DFT results

Crystal  Theory  Remark  Result
crystalline NbPt gate on amorphous Al2O3, with 4.5 O/nm² at the interface  r2SCAN  a learned potential made the glass  work function of the parted electrode 5.139 eV; unrelaxed work of separation 2.989 J/m²
largely disordered CdZr gate on amorphous Al2O3, with 7 O/nm² at the interface  r2SCAN  a learned potential made the glass  work function of the parted electrode 4.042 eV
largely disordered Tl on amorphous ZrO2 with 4.5 O/nm² between them  r2SCAN  a learned potential made the glass  work function of the parted electrode 4.683 eV
crystalline Nb gate on amorphous Al2O3  r2SCAN  a learned potential made the glass  work function of the parted electrode 4.455 eV; unrelaxed work of separation 3.006 J/m²
crystalline IrRu on amorphous HfO2 with 2 O/nm² between them  r2SCAN  a learned potential made the glass  work function of the parted electrode 5.708 eV; unrelaxed work of separation 1.627 J/m²
crystalline Ni3Ti gate on amorphous HfSiO4, with 2 O/nm² at the interface  r2SCAN  a learned potential made the glass  work function of the parted electrode 4.386 eV; unrelaxed work of separation 2.355 J/m²
NbTl on amorphous Al2O3  r2SCAN  a learned potential made the glass  work function of the parted electrode 3.759 eV; unrelaxed work of separation 0.475 J/m²
crystalline RhW on amorphous Al2O3 with 7 O/nm² between them  r2SCAN  a learned potential made the glass  work function of the parted electrode 5.677 eV; unrelaxed work of separation 1.872 J/m²
Co3Hf gate on amorphous HfO2  r2SCAN  a learned potential made the glass  work function of the parted electrode 3.874 eV; unrelaxed work of separation 2.875 J/m²
Be3Hf on amorphous ZrO2  r2SCAN  a learned potential made the glass  work function of the parted electrode 3.832 eV; unrelaxed work of separation 3.940 J/m²
crystalline Mo3TiN4 gate on amorphous Al2O3, with 2 O/nm² at the interface  r2SCAN  a learned potential made the glass  work function of the parted electrode 4.608 eV; unrelaxed work of separation 2.438 J/m²
crystalline Zr3Pb gate on amorphous ZrO2  r2SCAN  a learned potential made the glass  work function of the parted electrode 3.545 eV; unrelaxed work of separation 3.973 J/m²
largely disordered IrSr on amorphous Al2O3 with 7 O/nm² between them  r2SCAN  a learned potential made the glass  work function of the parted electrode 2.669 eV
crystalline Ta3HfN4 on amorphous ZrO2 with 4.5 O/nm² between them  r2SCAN  a learned potential made the glass  work function of the parted electrode 6.081 eV
Pd3Y gate on amorphous HfO2  r2SCAN  a learned potential made the glass  work function of the parted electrode 3.315 eV; unrelaxed work of separation 2.667 J/m²
crystalline HfTiN2 gate on amorphous HfO2, with 4.5 O/nm² at the interface  r2SCAN  a learned potential made the glass  work function of the parted electrode 5.732 eV
crystalline HfZrN2 gate on amorphous Al2O3, with 2 O/nm² at the interface  r2SCAN  a learned potential made the glass  work function of the parted electrode 4.606 eV; unrelaxed work of separation 3.946 J/m²
crystalline Mo3NbC4 gate on amorphous ZrO2, with 4.5 O/nm² at the interface  r2SCAN  a learned potential made the glass  work function of the parted electrode 5.486 eV
largely disordered Ir3La on amorphous ZrO2  r2SCAN  a learned potential made the glass  work function of the parted electrode 2.743 eV; unrelaxed work of separation 3.595 J/m²
crystalline MoW gate on amorphous Al2O3, with 7 O/nm² at the interface  r2SCAN  a learned potential made the glass  work function of the parted electrode 5.412 eV; unrelaxed work of separation 1.699 J/m²
crystalline VWN2 gate on amorphous Al2O3, with 7 O/nm² at the interface  r2SCAN  a learned potential made the glass  work function of the parted electrode 6.287 eV
Bi3Mn gate on amorphous ZrO2  r2SCAN  a learned potential made the glass  work function of the parted electrode 4.055 eV; unrelaxed work of separation 0.245 J/m²
crystalline VN gate on amorphous ZrO2, with 7 O/nm² at the interface  r2SCAN  a learned potential made the glass  work function of the parted electrode 6.690 eV
crystalline TaWC2 gate on amorphous HfO2  r2SCAN  a learned potential made the glass  work function of the parted electrode 3.870 eV; unrelaxed work of separation 1.913 J/m²
crystalline Ti3TaN4 gate on amorphous Al2O3  r2SCAN  a learned potential made the glass  work function of the parted electrode 2.800 eV; unrelaxed work of separation 1.244 J/m²
crystalline Zn gate on amorphous HfO2  r2SCAN  a learned potential made the glass  work function of the parted electrode 4.336 eV; unrelaxed work of separation 0.551 J/m²
crystalline Zr3Ti gate on amorphous HfSiO4, with 4.5 O/nm² at the interface  r2SCAN  a learned potential made the glass  work function of the parted electrode 3.486 eV; unrelaxed work of separation 2.637 J/m²
crystalline TaZrN2 on amorphous Al2O3 with 7 O/nm² between them  r2SCAN  a learned potential made the glass  work function of the parted electrode 4.784 eV
Au3Pt on amorphous ZrO2  r2SCAN  a learned potential made the glass  work function of the parted electrode 5.371 eV; unrelaxed work of separation 0.896 J/m²
crystalline NbZrN2 gate on amorphous ZrO2, with 7 O/nm² at the interface  r2SCAN  a learned potential made the glass  work function of the parted electrode 5.417 eV
TiZr gate on amorphous HfO2  r2SCAN  a learned potential made the glass  work function of the parted electrode 3.509 eV; unrelaxed work of separation 3.929 J/m²
Co3Os on amorphous HfSiO4  r2SCAN  a learned potential made the glass  work function of the parted electrode 4.381 eV; unrelaxed work of separation 1.141 J/m²